crystal, symmetry, case, method, result
monoclinic trirutile CrTa2O6, -, -, r2SCAN+U, theoretical density 8.10 g/cc; decomposition energy (negative if stable) 22 meV atom⁻¹
CuV2O6, P-1, -, r2SCAN+U, theoretical density 3.96 g/cc; decomposition energy (negative if stable) -3 meV atom⁻¹
La2SI2, R-3m, -, rev-vdW-DF2, theoretical density 5.56 g/cc; decomposition energy (negative if stable) -41 meV atom⁻¹; density of states at the Fermi level 0.31 per eV per atom
Tm4HgS2, Cmcm, -, r²SCAN, theoretical density 9.63 g/cc; decomposition energy (negative if stable) -1 meV atom⁻¹; density of states at the Fermi level 0.55 per eV per atom
Cu2CdGeTe2Se2, C2, -, r²SCAN, theoretical density 5.84 g/cc; decomposition energy (negative if stable) 21 meV atom⁻¹; atomization energy per atom 3.10 eV atom⁻¹
hexagonal YGaO3, P63cm, -, r²SCAN, theoretical density 5.58 g/cc; decomposition energy (negative if stable) 38 meV atom⁻¹; atomization energy per atom 6.09 eV atom⁻¹
Dy3GaTe2, Immm, -, r²SCAN, theoretical density 8.01 g/cc; decomposition energy (negative if stable) 18 meV atom⁻¹; density of states at the Fermi level 0.26 per eV per atom
La3AlO, Pm-3m, -, r²SCAN, theoretical density 5.97 g/cc; decomposition energy (negative if stable) -32 meV atom⁻¹; atomization energy per atom 5.10 eV atom⁻¹; density of states at the Fermi level 0.48 per eV per atom
NdMgBi2, P4/nmm, treated as non-magnetic, r2SCAN+rVV10, theoretical density 8.47 g/cc; density of states at the Fermi level 0.558 per eV per atom
BiAlTeO6, P312, -, r2SCAN+rVV10, theoretical density 6.87 g/cc; decomposition energy (negative if stable) 2 meV atom⁻¹; atomization energy per atom 4.78 eV atom⁻¹
Fe7Ga, P4/mmm, -, r2SCAN+rVV10, theoretical density 8.14 g/cc; decomposition energy (negative if stable) 5 meV atom⁻¹; atomization energy per atom 4.76 eV atom⁻¹; density of states at the Fermi level 0.53 per eV per atom
Hf5Al3N, P6_3/mcm, -, r²SCAN, theoretical density 10.33 g/cc; decomposition energy (negative if stable) 50 meV atom⁻¹; atomization energy per atom 6.01 eV atom⁻¹; density of states at the Fermi level 0.56 per eV per atom